Calculated properties

| crystal | space group | case | method | remark | result |
|---|---|---|---|---|---|
| cubic AgIrScZr(110) surface | F-43m, No. 216 | 9.3 Å film | optB88-vdW | doubtful: it includes the strain energy of another functional's geometry | surface energy 1.44 J/m² |
| tetragonal As4CdMgSn2 | I-4, No. 82 | Zn incorporated on the Cd sublattice, 1 in 8 | r2SCAN+rVV10+SOC | doubtful: it includes the strain energy of another functional's geometry | substitution energy -0.16 eV |
| Sn4GeSi7 | Cm | neutral Si vacancy (site 2 of 7), 36-atom cell | DFT (r2SCAN) | - | largest shift of a host atom 2.237 Å |
| rhombohedral HfS6SnZr | R3, No. 146 | nanosheet, 3 layers | HSE12 | - | calculated smallest direct gap 2.252 eV |
| MoRuCoAl9 | R3 | - | r2SCAN+rVV10 | doubtful: the run may have ended in a false, metastable or unconverged electronic or spin state | density of states within about 0.4 eV of the Fermi level 0.314 states/eV per atom; spin polarisation near the Fermi level -39.89 % |
| tetragonal GaGe3Ni4Sc2 | P-4m2, No. 115 | - | DFT (r2SCAN) | - | density of states within about 0.4 eV of the Fermi level 0.578 states/eV per atom |
| tetragonal CuIr2Nb | I4/mmm, No. 139 | - | LDA (VWN) | - | density of states within about 0.4 eV of the Fermi level 0.612 states/eV per atom |
| monoclinic In3Ni7(010) surface | C2/m, No. 12 | 5.7 Å film | BLYP | doubtful: it includes the strain energy of another functional's geometry | surface energy 1.01 J/m² |
| hexagonal Al5Ga | P-6m2, No. 187 | Sn incorporated on the Ga sublattice, 1 in 4 | PBEsol+D3(BJ) | - | density of states within about 0.4 eV of the Fermi level 0.405 states/eV per atom |
| CsH4MnO2F4 | C2/c | - | DFT-PBEsol | - | largest spin moment on one atom 3.635 μB |
| orthorhombic Ge2Ni2Pd4Si(010) surface | Amm2, No. 38 | 10.9 Å film | DFT-PBEsol | - | surface energy 1.80 J/m² |
| monoclinic Cl6LaRb3(010) surface | C2/m, No. 12 | 12.0 Å film | TM | - | electron affinity 2.42 eV |
| tetragonal AsCuGeZr(100) surface | P4/nmm, No. 129 | 3.7 Å film | DFT (LDA) | - | work function 4.82 eV |
| tetragonal Cu4Y | I4/mmm, No. 139 | - | DFT (r2SCAN) | - | density of states within about 0.2 eV of the Fermi level 0.419 states/eV per atom |
| Y2IrRh3Ge4 | C222 | Bi substituting for Ge (next to 1 Ge and 4 Rh), 1 in 12 | DFT (r2SCAN) | - | lattice constant a 5.845 Å; lattice constant b 5.842 Å; lattice constant c 10.47 Å; mean distance from the doped site to its 5 nearest neighbours 2.663 Å; change in volume per atom 2.506 % |
| rhombohedral AlBaSrZn | R3m, No. 160 | K incorporated on the Sr sublattice, 1 in 7 | optB88-vdW | - | substitution energy 0.69 eV |
| trigonal P2Ru3 | P-3m1, No. 164 | neutral vacant P site, 30-atom cell, P-rich | DFT (r2SCAN) | - | formation energy 4.41 eV |
| tetragonal Ga8RuZr2 | P4/mmm, No. 123 | - | DFT (r2SCAN) | - | density of states within about 0.4 eV of the Fermi level 0.354 states/eV per atom |
| tetragonal Ga2MnPd(110) surface | P4/mmm, No. 123 | 5.9 Å film | HSE12s | - | calculated band gap 0.00 eV |
| AgBiMg | - | (110)-cut slab, about 12 Å thick, with Hg for the outermost Ag | optB88-vdW | - | density of states within about 0.2 eV of the Fermi level 0.432 states/eV per atom |
| rhombohedral Bi2Mg3(0001) surface | R-3c, No. 167 | 8.6 Å film | LAK | - | electron affinity 3.34 eV |
| orthorhombic InSb2Zr | Amm2, No. 38 | - | hybrid DFT (HSE06) | - | density of states within about 0.2 eV of the Fermi level 0.243 states/eV per atom; mean Fermi velocity 8.613 10⁵ m/s |
| L12 AlNi3(311) surface | - | 4.2 Å film | vdW-DF2 | - | work function 4.95 eV |
| orthorhombic BPd3 | Pnma, No. 62 | Cu incorporated on the Pd sublattice (13-fold site), 1 in 24 | r2SCAN+SOC | - | density of states within about 0.4 eV of the Fermi level 0.358 states/eV per atom |
| orthorhombic NbPt2 | Immm, No. 71 | Na incorporated on the Nb sublattice, 1 in 9 | BEEF-vdW | - | density of states within about 0.4 eV of the Fermi level 0.611 states/eV per atom |
| trigonal Cu3Ni2Pt(11-20) surface | P3m1, No. 156 | 6.5 Å film | HISS | doubtful | work function 4.51 eV |
| LaSc3Al8 | Cm | neutral La-on-Sc antisite (next to 12 Al and 4 Sc), 36-atom cell, from the pure elements | DFT (r2SCAN) | - | formation energy 0.49 eV |
| tetragonal CdS2Zn | P-4m2, No. 115 | - | DFT (r2SCAN) | - | lattice constant a 3.957 Å; lattice constant c 11.41 Å |
| orthorhombic GaNb4Se2Te6 | Imm2, No. 44 | neutral antisite Te on the Se sublattice, 26-atom cell, from the pure elements | PET-OMat-S (machine-learned potential) | - | formation energy 0.76 eV |
| trigonal Ta3W8Zr | P3m1, No. 156 | - | hybrid DFT (HSE06) | - | volume 17.6 Å³ per atom |
| tetragonal PdTa(110) surface | P4/mmm, No. 123 | 3.9 Å film | AM05 | doubtful: it includes the strain energy of another functional's geometry | surface energy 2.63 J/m² |
| Cs2MnCl6 | Fm-3m | (110) surface, 14.3 Å film | DFT (r2SCAN) | - | largest spin moment on one atom 3.010 μB |